Simulation summary

Rb2CrF6 [I4/mmm] was studied in r2SCAN, where its formation energy from the elements equals -3.03 eV/atom. The (001) face of cotunnite-type strontium hydride was studied in r2SCAN+rVV10, where its surface energy γ equals 0.72 J m⁻². Within r2SCAN, the (111) face of La2Rh5B4 [Fmmm] is found to have a workfunction of 3.15 eV. The (110) face of pyrite-type cobalt phosphosulfide (without spin polarization) was studied in r2SCAN+rVV10, where its surface energy γ equals 2.02 J m⁻². Within r2SCAN, brannerite-type magnesium metavanadate is found to have a formation energy from the elements of -2.66 eV/atom. Experiment gives it a formation enthalpy of -2200.5 kJ/mol (298 K). Y2BC2 [I4/mmm] was studied in r2SCAN, where its formation energy from the elements equals -0.59 eV/atom. Within the RPA on the bulk modulus (on r2SCAN's orbitals), Hf3InN [Cmcm] is found to have a bulk modulus in the random-phase approximation of 150 GPa. Mg2NbN3 [C2/c] was studied in HSE06, where its calculated Eg equals 1.95 eV. Sr3CaTi4O12 [C2] was studied in r2SCAN, where its cell volume per atom equals 11.8 Å³ per atom. The (331) face of PaPd2Sn [Fm-3m] was studied in r2SCAN, where its surface energy γ equals 1.30 J m⁻². Within r2SCAN+DMFT at 600 K with a fixed double counting, TiFeAs [P-62m] is found to have a magnetic-ion share of the DMFT DOS at the gap edge where that share is smaller (0 if gapless or if a wide band sets the gap) of 0.00 % and a mean persistent Fe moment (DMFT) of 1.12 μB. Within r2SCAN+rVV10, the (11-1) surface of PbI2Cl2 [C2/c] (remark: perhaps lowered by a distortion) is found to have a surface energy γ of 0.12 J m⁻². BeSiAsP [I212121] was studied in HSE06, where its calculated minimum vertical gap between the valence and conduction bands equals 1.72 eV and its calculated band gap with SOC equals 1.46 eV. Mn2Fe5Al [P4/mmm] (double counting: fixed, bands: pbesol, kelvin: 600) was studied in PBEsol+DMFT at 600 K with a fixed double counting, where its magnetic-ion share of the DMFT DOS at the gap edge where that share is smaller (0 if gapless or if a wide band sets the gap) equals 0.00 % and its mean persistent Mn moment (DMFT) equals 2.28 μB. Within r2SCAN+rVV10, Cd2ZnTe3 [Cc] is found to have a cell volume per atom of 32.3 Å³ per atom. Co13Ni2 [P-1] was studied in r2SCAN, where its net magnetization equals 1.77 Bohr magnetons per atom. Ta6Mo5Mn [Immm] was studied in r2SCAN, where its formation energy from the elements equals -0.16 eV/atom. Within HSE06, breyite (calcium metasilicate) is found to have a calculated minimum vertical gap between the valence and conduction bands of 6.65 eV. Within r2SCAN, the (112) face of MnAl2Si [P42/mnm] (without spin polarization) is found to have a surface energy γ of 1.91 J m⁻². CrOs3 [Pm-3m] was studied in r2SCAN, where its formation energy from the elements equals 0.15 eV/atom. BaSrS2 [P4/mmm] was studied in HSE06, where its calculated Eg equals 3.24 eV. Within r2SCAN, alumotantite (aluminum tantalate) is found to have a G-modulus of 143 GPa and a modulus of elasticity of 363 GPa. Within r2SCAN, Sc4TeS2 [Cmcm] is found to have a bulk modulus B0 of 89 GPa. Within r2SCAN, the (51-2) face of CaPd3P2 [C2/m] is found to have a surface energy γ of 1.08 J m⁻².